Simulation summary

Within scalar-relativistic r2SCAN, an isolated pair of neutral B and Zr atoms (lowest electronic state found, spin-unrestricted) is found to have a net number of unpaired electrons at 0.9 Å of 1, a net number of unpaired electrons at 1 Å of 1, a net number of unpaired electrons at 1.1 Å of 1, a net number of unpaired electrons at 1.2 Å of 1, a net number of unpaired electrons at 1.3 Å of 1 and a net number of unpaired electrons at 1.4 Å of 1.
Within HSE06 on r2SCAN geometries, a Ga atom (neighbours O at 1.84, 1.84, 1.90 and 1.92 Å; nearest metal Zn at 3.02 Å; 4.48 Å from the defect) at an O vacancy (charge +1; the missing O was bonded to 1 In and 3 Zn; nearest metals In at 1.9 Å, Zn at 2.3 Å, Zn at 2.3 Å, Zn at 2.5 Å and Ga at 3.8 Å) in low-density a-InGaZnO4 model with ρ = 5.24 g·cm⁻³ (remark: a learned potential made the glass; this form is never the stable one in HSE06) is found to have a s contribution to the local spin moment in the PAW sphere of 0.005 electrons, a p-electron spin moment of the atom within its PAW sphere of 0.005 electrons and a local d spin magnetization in the PAW sphere of 0.000 electrons.
Within r2SCAN+rVV10, polar orthorhombic (Pca21) Hf0.5Zr0.5O2 with Al on 3.12% of the cation sites and F on 1.56% of the anion sites (stress-free, one quasi-random Zr16Hf15AlO63F cell, uniform polarization reversal with oxygen crossing the cation planes, through Pbcm) (remark: not checked against measurements) is found to have a transition-state energy for polarization switching, relative to the initial polar state of 141.2 meV per formula unit, an energy of the switched state relative to the initial state, with the dopant sites unchanged of 1.2 meV per formula unit and a ½ΔP on switching, c-axis component of 69.4 μC/cm2.
Within r2SCAN+rVV10//rev-vdW-DF2, a (100) slab of rhodium silicide (Rh2Si) (No. 62) (outer planes as cut: Rh/Rh/Rh/Si at depths of 0.0/0.3/1.0/1.3 Å, axes: 5.5 × 3.9 × 7.4 Å) (remark: not checked against measurements) is found to have a work function Φ of 4.35 eV.
Within transition-state theory on optB88-vdW//r2SCAN+rVV10, the reaction Si-H* + B2H6 → Si-B2H5* + H2 on Si(110) surface with each topmost Si atom capped by one hydrogen atom (1.25 nm² cell, gas at 10 Pa) (remark: r2SCAN+rVV10 missed its lab check on sticking probabilities; a lower path may exist) is found to have a common logarithm of the net per-site reaction rate in s⁻¹ at 150 °C, competition from other reactions ignored of -16.6, a common logarithm of the net per-site reaction rate in s⁻¹ at 250 °C, competition from other reactions ignored of -13.1, a common logarithm of the net per-site reaction rate in s⁻¹ at 350 °C, competition from other reactions ignored of -10.7 and a common logarithm of the net per-site reaction rate in s⁻¹ at 450 °C, competition from other reactions ignored of -8.9.
The reaction O-H* + Hf(NMe2)4 → O-Hf(NMe2)3* + HNMe2 (Hf(NMe2)4 = tetrakis(dimethylamido)hafnium) at a full inhibitor layer of ethanol (bound by EtOH + OH* → C2H5O* + H2O; 5.4 per nm²), less one molecule per cell, on a-Al2O3 with an OH site density of 7.2 sites/nm² (1.11 nm² cell) was studied in ωB97M-V//r2SCAN+rVV10 (remark: not checked against measurements; one patch of a glass that a learned potential made; the slab has a lower form), where its energy of the adsorbed products relative to the separated reactants equals -0.52 eV and its energy of the separated products relative to the separated reactants equals 0.18 eV.
the gas-phase formation of BCl2SiH3 and SiH3Cl from BCl3 and Si2H6 by silylation was studied in transition-state theory with Eckart tunneling on CCSD(T)//ωB97X-D3(BJ) (remark: not checked against measurements), where its log₁₀ of the rate coefficient in cm³ molecule⁻¹ s⁻¹ at 100 °C in the high-pressure limit equals -38.3, its log₁₀ of the rate coefficient in cm³ molecule⁻¹ s⁻¹ at 200 °C in the high-pressure limit equals -33.3, its log₁₀ of the rate coefficient in cm³ molecule⁻¹ s⁻¹ at 300 °C in the high-pressure limit equals -29.9 and its log₁₀ of the rate coefficient in cm³ molecule⁻¹ s⁻¹ at 400 °C in the high-pressure limit equals -27.6.
substitutional Ce_Hf defect at the (010) 180° domain wall of Pca2_1 HfO2 (with the tetragonal pattern reversed and the polar layers in register, which is locally Pbca, charge 0, defect at (0, 0, 0) of the non-polar parent's cell, one defect per 53 Å² of wall) was studied in PBEsol on r2SCAN+rVV10 geometries (remark: not checked against measurements), where its defect-to-DW binding energy (positive means attraction) equals 0.014 eV and its energy difference between the two domains (absolute value) equals 0.000 eV.
C diffusing interstitially in vanadium metal (V) (No. 229) (under 1 bar each of CH4 and H2, as if the solution stayed dilute and no compound formed) was studied in RPBE + harmonic transition-state theory on rescaled r2SCAN geometries and vibrations (remark: the same calculation in r2SCAN missed its lab check on diffusivities; run without spin, though r2SCAN would give the crystal moments; beyond the dilute limit, so only a formal value), where its log₁₀[Φ/(atoms m⁻¹ s⁻¹)] at 100 °C equals 12.0, its log₁₀[Φ/(atoms m⁻¹ s⁻¹)] at 400 °C equals 19.0 and its log₁₀[Φ/(atoms m⁻¹ s⁻¹)] at 800 °C equals 22.6.
the gas-phase reaction Hf(CH3O)(MeCp)2(CH3) → Hf(CH3O)(MeCp)2 + CH3 was studied in ωB97M(2)//PBE0-D3(BJ) (remark: not checked against measurements), where its reaction enthalpy at 298 K equals 280.6 kJ/mol.
Within r2SCAN on r2SCAN+rVV10 geometries, reacted SiH(NMe2)3 (split into C6H18N3Si (on Ru) and H (on Ru)) on bare Ru(0001) (coverage 0.99 per nm²) (remark: other products may be lower) is found to have a work function Φ of the adsorbate/substrate system of 3.45 eV.
Within optB88-vdW//rev-vdW-DF2, *SiFI → *SiF + *I on TaSi2(10-12) (Si-terminated) (remark: the same calculation in rev-vdW-DF2 missed its lab check) is found to have an activation energy (E_a) relative to the adsorbed reactant state of 0.11 eV.
Within rev-vdW-DF2, AlH2(iPr-amd) adsorbed on Al/Co-terminated CoAl(110) (iPr-amd: N,N'-diisopropylacetamidinate) is found to have a maximum C-N bond length within the adsorbate of 1.46 angstrom and a d(Al–H) in the adsorbate of 1.94 angstrom.
ZrO2 (polar orthorhombic Pca2₁) doped with Bi on 6.25% of the cation sublattice and charge-balanced by vacancies on 1.56% of O sites (stress-free, one quasi-random Zr30Bi2O63 cell, single domain, axis 1 the long one and 3 along the polarization as counted from fluorite) was studied in r²SCAN (remark: not checked against measurements), where its d33 equals -1.5 pm/V, its d31 equals -4.8 pm/V, its d32 equals -3.3 pm/V, its d15 equals -5.0 pm/V, its d24 equals 8.4 pm/V and its effective piezoelectric coefficient d33,f of a clamped film along c equals -3.84 pm/V.
O at an interstitial site in amorphous In-Zn oxide (In:Zn = 1:1 at. ratio) (charge 0, as a peroxide ion, with O bonded to Zn at 1.94 Å, In at 2.22 Å, Zn at 2.38 Å, and O bonded to Zn at 1.95 Å, In at 2.28 Å, Zn at 2.47 Å) was studied in r²SCAN (remark: a learned potential made the glass), where its d(O–O) equals 1.509 angstrom, its ω_max of the defect (harmonic, host fixed) equals 844 cm^-1 and its avg. Bader charge per atom of that O equals -0.72 e.
Within ωB97M(2)//PBE0-D3(BJ), the gas-phase reaction MoOI4 → MoOI3 + I is found to have a bond dissociation enthalpy (BDE) at 298 K of 64.2 kJ/mol.